Simulation summary

RPBE on r2SCAN geometries gives Zn substituting for Ru at the (10-11) coherent twin boundary in ruthenium in P6_3/mmc, hexagonal (remark: not checked against measurements) a segregation energy at the smaller site in the fault plane (negative = bound) of -0.347 eV.

DFT-r2SCAN predicts that Sc substituting for In at the (111) coherent twin boundary in indium arsenide in F-43m, cubic (rotational twin, charge state 0) (remark: not checked against measurements) has a segregation energy at the site closest to the fault plane (negative = bound) of -0.042 eV and a Δγ per 1% of sites (dilute random solution estimate) of -0.7 mJ/m².

r2SCAN (VASP) gives N on C's site at the double Shockley stacking fault (6,2) on (0001) in SiC in P63mc (4H polytype, Zhdanov numbers counted towards the Si face, charge +1) (remark: not checked against measurements; uncertain by about 0.01 eV from the potential step across the fault) a segregation energy (on the site nearest the fault plane, negative if bound, from the bulk's hexagonal site, from the side of the polar fault on which the guest's energy is lower) of 0.157 eV and a segregation energy (on the lowest site near the fault, negative if bound, from the bulk's hexagonal site, from the side of the polar fault on which the guest's energy is lower) of 0.039 eV.

DFT-r2SCAN gives interstitial H at the I3 (T2) stacking fault on (0001) in Si in P63/mmc (charge +1) (remark: not checked against measurements) a ΔE_seg (most stable site in or adjacent to the fault, < 0 if bound) of -0.022 eV.

DFT-r2SCAN predicts that Sn_Ir at the unstable stacking fault along the 1/6[11-2] slip path on (111) in iridium in Fm-3m, cubic (remark: not checked against measurements) has a segregation energy at the site closest to the fault plane (negative = bound) of -0.317 eV and a Δγ per 1% of sites (dilute random solution estimate) of -17.6 mJ/m².

PBEsol on rescaled r2SCAN geometries (VASP) predicts that interstitial Pd at the extrinsic stacking fault on (111) in Ge in Fd-3m (charge 0) (remark: not checked against measurements) has a ΔE_seg (most stable site in or adjacent to the fault, < 0 if bound) of -0.072 eV.

DFT-r2SCAN predicts that an interstitial Li atom at the (11-20) PSF in aluminum nitride in P6_3mc, hexagonal (shift vector 1/2[1-101], supercell charge +1) (remark: not checked against measurements) has an E_seg at the most favorable fault site, negative for attraction to the fault of -1.143 eV.

PBEsol on r2SCAN geometries gives Au_Mo at the unstable stacking fault along the 1/2[11-1] slip path on (112) in molybdenum in Im-3m, cubic (remark: not checked against measurements) a segregation energy at the site closest to the fault plane (negative = bound) of -1.106 eV.

PBEsol on r2SCAN geometries predicts that Mg substituting for Mo at the (110) stacking fault in molybdenum disilicide in I4/mmm, tetragonal (fault vector 1/4[1-11]) (remark: not checked against measurements) has a segregation energy at the site closest to the fault plane (negative = bound) of 0.250 eV and an E_seg at the most stable site near the fault, negative for binding of -0.136 eV.

PBEsol on r2SCAN geometries gives Si_Cu at the (111) intrinsic stacking fault in copper in Fm-3m, cubic (remark: not checked against measurements) a segregation energy at the site closest to the fault plane (negative = bound) of -0.108 eV.

PBEsol on r2SCAN geometries predicts that N_Se at the (111) intrinsic stacking fault in zinc selenide in F-43m, cubic (net charge -1 e) (remark: not checked against measurements) has a dopant segregation energy at the site closest to the fault plane, taken from the side of the polar fault with the lower dopant energy, negative values meaning segregation is favored of 0.040 eV and a dopant segregation energy at the most favorable site near the fault, taken from the side of the polar fault with the lower dopant energy, negative values meaning segregation is favored of 0.014 eV.

RPBE on rescaled rev-vdW-DF2 geometries predicts that Sn in place of one Rh atom 4.0 Å below the Rh(110) surface (remark: the same calculation in rev-vdW-DF2 missed its lab check on pure metals; reference state: run without spin, though it may be magnetic) has a solute segregation energy (zero at the corresponding site 5.2 Å deep, negative where this site is more stable) of -0.08 eV.

rev-vdW-DF2 gives Co/Si-terminated CoSi(100) with one Si atom 0.6 Å below the surface replaced by Ta (remark: this method missed its lab check on pure metals) a solute segregation energy (zero at the corresponding site 4.4 Å deep, negative where this site is more stable) of -0.41 eV.

DFT-r2SCAN predicts that Ta substituting for Al at the (112) antiphase boundary in ruthenium aluminide in Pm-3m, cubic (1/2[11-1] translation, with the structure then moved off ideal parallel to the fault plane) (remark: not checked against measurements; may be too low, as whole planes slid) has a segregation energy at the site closest to the fault plane (negative = bound) of 0.502 eV and an E_seg at the most stable site near the fault, negative for binding of 0.261 eV.

PBEsol on r2SCAN geometries predicts that interstitial Cu at the (110) antiphase boundary in aluminum arsenide in F-43m, cubic (translated along the interface relative to the ideal geometry, total charge +1) (remark: not checked against measurements) has an E_seg at the most favorable fault site, negative for attraction to the fault of -0.122 eV.